We ran TASK on a neutral Li_i center in trigonal Si5C3 in P3m1 (supercell size: 32 atoms) and found that its density of states within about 0.4 eV of the Fermi level is 0.105 states/eV per atom.

When a neutral Ru vacancy (next to 5 Rh and 7 Ru) in Ru4Rh3 in P63/m (28-atom cell) is calculated with HSE, the density of states within about 0.4 eV of the Fermi level is 0.781 states/eV per atom.

We ran TM on tetragonal Hf-Pd-Ni-Al compound Hf2PdNi3Al2 in P-4m2 and found that its density of states within about 0.4 eV of the Fermi level is 0.635 states/eV per atom.

When an Ag_Pd center in cubic Ti-Pd compound Ti3Pd in Pm-3n (1 out of 8) is calculated with r²SCAN, the density of states within about 0.4 eV of the Fermi level is 1.233 states/eV per atom.

We ran HSEsol on an As_Te center (site 2 of 2) in monoclinic ordered PtS0.5SeTe0.5 in Pm (1 out of 4) and found that its density of states within about 0.4 eV of the Fermi level is 0.133 states/eV per atom.

We ran GGA-PBEsol on tetragonal Ag-Cu compound Ag3Cu in P4/nmm and found that its density of states within about 0.4 eV of the Fermi level is 0.289 states/eV per atom.

We ran DFT-LDA on a Bi_Sn center (next to 4 Ge) in trigonal ordered Sn0.25Si0.25Ge0.5 in P3m1 (12.5% Bi substitution) and found that its density of states within about 0.4 eV of the Fermi level is 0.182 states/eV per atom.

When a neutral N interstitial in calcite-type TiBO3 in R-3c (40-atom cell) is calculated with GGA-PBEsol, the density of states within about 0.4 eV of the Fermi level is 0.412 states/eV per atom, the spin polarisation near the Fermi level is 83.51 %, the net spin moment of the cell is 5 μB and the largest spin moment on one atom is 0.688 μB.

We ran HISS on orthorhombic Mo3ReS4Se4 in Pmm2 and found that its density of states within about 0.4 eV of the Fermi level is 0.169 states/eV per atom.

When a neutral H_i center in monoclinic niobium titanium oxide (NbTi5O12) in C2/m (supercell size: 36 atoms) is calculated with HSE, the density of states within about 0.4 eV of the Fermi level is 0.363 states/eV per atom.

When Ti substituting for Nb (next to 2 Al, 6 Mo and 6 Nb) in Nb6Mo5Al in C2/m (1 in 12) is calculated with r²SCAN, the density of states within about 0.4 eV of the Fermi level is 0.652 states/eV per atom.

When a neutral v_Sc center (8-fold site) in tetragonal Sc-Ni-Cu compound Sc4NiCu3 in P4/mmm (supercell size: 32 atoms) is calculated with GGA-PBEsol, the density of states within about 0.4 eV of the Fermi level is 0.778 states/eV per atom.